First-principles data

Within DFT (r2SCAN), Li4MgP2 (R3m) is found to have an electronic permittivity by r2SCAN of 6.63. Within DFT (r2SCAN), Sr2GaNbO6 (R-3m) is found to have an electronic permittivity by r2SCAN of 4.49. cesium thorate (Cs2ThO3) (C2/m) was studied in DFT (r2SCAN), where its electronic permittivity by r2SCAN equals 3.60. lutetium chloride (LuCl3) (P6_3/m) was studied in DFT (r2SCAN), where its electronic permittivity by r2SCAN equals 3.46. SrCdAsH (P3m1) was studied in DFT (r2SCAN), where its electronic permittivity by r2SCAN equals 8.76. NaI3Br3 (P1) was studied in DFT (r2SCAN), where its electronic permittivity by r2SCAN equals 5.23. Within DFT (r2SCAN), Ba2NI (P-3m1) is found to have an electronic permittivity by r2SCAN of 5.62. Within DFT (r2SCAN), MgGa2Ge2O8 (P-3) is found to have an electronic permittivity by r2SCAN of 3.04.